Computed values

the reaction cyclo[C(CHC)CHCCHCHCH]* → cyclo[C(CHC)CCCHCHCH]* + H* on Ru(0001)
functional: RPBE//rev-vdW-DF2
remark: not checked against measurements
ΔE_rxn (species adsorbed separately): -0.21 eV

reaction Ru(dmbd)* → Ru(CH3C(CH2)C(CH2)CH2)* + H* on Al-terminated RuAl(100), dmbd: 2,3-dimethylbutadiene
functional: optB88-vdW//rev-vdW-DF2
remark: this method puts whole depositions too far uphill
ΔE_rxn (species adsorbed separately): 0.27 eV

surface step CH2CHC(O)CHCHCHC* + O* → CH2CHC(O)CHCCHC* + OH* on the (111) face of nickel
functional: RPBE//rev-vdW-DF2
remark: not checked against measurements; close to its periodic image, so may depend on the cell's size
ΔE_rxn (species adsorbed separately): 0.43 eV

cyclo[C(CH2CH3)(SiCl)CHCHCHCH]* → cyclo[C(CH2CH3)(Si)CHCHCHCH]* + Cl* on δ-Ni2Si(100) with Ni termination, lattice axes ordered b < a < c
functional: rev-vdW-DF2
remark: not checked against measurements
ΔE_rxn (species adsorbed separately): -0.54 eV

dissociation of adsorbed HI into adsorbed H and I on Al-terminated θ-CuAl2(001)
functional: RPBE//rev-vdW-DF2
remark: not checked against measurements
ΔE_rxn (species adsorbed separately): -1.38 eV

reaction (Cp)* → cyclo[CCHCHCHCH]* + H* on Si-terminated CoSi2(111) precovered with 16.1 Si per nm², 1.12 nm² cell
functional: r2SCAN+rVV10//rev-vdW-DF2
remark: not checked against measurements
ΔE_rxn (species adsorbed separately): 0.37 eV

decomposition of surface-bound HCO to surface-bound CH and O on Rh(111) with 4.0 coadsorbed CHC per nm², 1.01 nm² cell
functional: optB88-vdW//rev-vdW-DF2
remark: not checked against measurements; the surface itself rearranges; the layer rearranges into a lower form than its reference
ΔE_rxn (species adsorbed separately): -0.23 eV

decomposition of surface-bound MoO2Cl2 to surface-bound MoOCl2 and O on Mo(110) already carrying 6.2 O adatoms per nm², 1.12 nm² cell
functional: RPBE//rev-vdW-DF2
remark: this method puts whole depositions too far uphill; the layer rearranges into a higher form than its reference, and a lower one may exist; an adsorbed state may be short-lived; it may split as it lands
ΔE_rxn (species adsorbed separately): 0.02 eV

bond cleavage in NH2NH* yielding NH2N* + H* on ε-TaN(10-11) terminated by N atoms
functional: rev-vdW-DF2
remark: not checked against measurements
ΔE_rxn (species adsorbed separately): -0.80 eV

reaction Al(N(CH3)2)Cl2* → AlCl2* + N(CH3)2* on Al/Rh-terminated RhAl(110)
functional: optB88-vdW//rev-vdW-DF2
remark: this method puts whole depositions too far uphill
ΔE_rxn (species adsorbed separately): 0.50 eV

the reaction CH2OH* → CHOH* + H* on Si-terminated tetragonal WSi2(112)
functional: r2SCAN+rVV10//rev-vdW-DF2
remark: not checked against measurements; the surface itself rearranges
ΔE_rxn (species adsorbed separately): 0.07 eV

H2(a) → 2 H(a), CoAl(110), Al/Co termination
functional: r2SCAN+rVV10//rev-vdW-DF2
remark: not checked against measurements; the slab's lower magnetic state isn't used
ΔE_rxn (species adsorbed separately): -1.67 eV

pristine Cu(111), reaction HfCp(NMe2)3 → C11H22HfN3* + H* (by C-H scission; HfCp(NMe2)3 = (cyclopentadienyl)tris(dimethylamido)hafnium), 0.88 nm² cell
functional: RPBE//r2SCAN+rVV10
remark: not checked against measurements
adsorbed-product state energy with respect to the isolated reactants: 1.41 eV

C2H6* dissociation to C2H5* + H* on the (110) face of the γ phase of TiAl, Al-terminated
functional: rev-vdW-DF2
remark: not checked against measurements
ΔE_rxn (species adsorbed separately): 0.17 eV

CH3NC* dissociation to CH2NC* + H* at the (0001) surface of cobalt
functional: RPBE//rev-vdW-DF2
remark: not checked against measurements
ΔE_rxn (species adsorbed separately): 0.60 eV

the reaction SiH3CH3* → SiH2CH3* + H* on Si-terminated IrSi(011) (axes b < a < c)
functional: RPBE//rev-vdW-DF2
remark: not checked against measurements
ΔE_rxn (species adsorbed separately): -1.27 eV